{"compound": "Mo2S8VZr", "space_group": "Pmm2", "system": "Cl-on-S substitution (next to 2 Mo and 1 V), 1 out of 16", "method": "r2SCAN+rVV10+SOC", "density of states within about 0.4 eV of the Fermi energy [states/eV per atom]": 0.400}
{"compound": "MgHfAs2", "space_group": "R-3m", "system": "(10-10) surface, 5.5 Å film", "method": "hybrid DFT (HSE06)", "remark": "doubtful: it includes the strain energy of another functional's geometry", "γ_surf [J/m²]": 1.09}
{"compound": "CdPbS4Sn2", "space_group": "C2/m", "method": "DFT-PBEsol", "Hill shear modulus [GPa]": 25.55, "polycrystalline Young's modulus (Hill) [GPa]": 66.93, "highest Γ-point phonon frequency of the simulation cell [cm^-1]": 241.9, "VRH Poisson's ratio": 0.310, "longitudinal wave velocity of the polycrystalline aggregate [km s⁻¹]": 3.903, "transverse sound velocity v_t of the polycrystalline aggregate [km s⁻¹]": 2.049}
{"compound": "Ti3SiCN", "space_group": "P-3m1", "system": "Ge substituting for C, 1 in 8", "method": "r2SCAN+rVV10", "density of states within about 0.4 eV of the Fermi energy [states/eV per atom]": 0.363}
{"compound": "(11-20)-oriented CsF6Re surface", "space_group": "R-3", "system": "8.0 Å thick", "method": "HISS", "calculated bandgap [eV]": 3.15}
{"compound": "(0 0 1)-oriented GeIrLa surface", "space_group": "P213", "system": "12.9 Å thick", "method": "r2SCAN+D3(BJ)-ATM", "electron work function [eV]": 3.45}
{"compound": "(11-20)-oriented CdHg3Se2Te2 surface", "space_group": "R3m", "system": "8.9 Å thick", "method": "DFT-PBEsol", "E_vac − E_VBM [eV]": 5.15}
{"compound": "GaK", "space_group": "Pnma", "method": "MACE-MPA-0 (machine-learned potential)", "heat of formation [eV atom⁻¹]": -0.07}
{"compound": "AsLuPd", "space_group": "P31m", "system": "Ni-on-Pd substitution, 1 out of 9", "method": "MACE-MPA-0 (machine-learned potential)", "substitutional energy [eV]": 0.62}
{"compound": "Al6Cu3Sr2", "space_group": "P31m", "system": "neutral N interstitial, supercell size: 33 atoms, reference: pure elements", "method": "SevenNet-l3i5 (machine-learned potential)", "energy of formation [eV]": -0.91}
{"compound": "AgRu", "space_group": "R-3m", "system": "(11-20) surface, 9.5 Å film", "method": "CHGNet 0.3.0 (machine-learned potential)", "γ_surf [J/m²]": 0.94}
{"compound": "AuBaCu", "space_group": "P-6m2", "system": "neutral Au vacancy, supercell size: 24 atoms, reference: pure elements", "method": "DFT-PBEsol", "energy of formation [eV]": 1.57}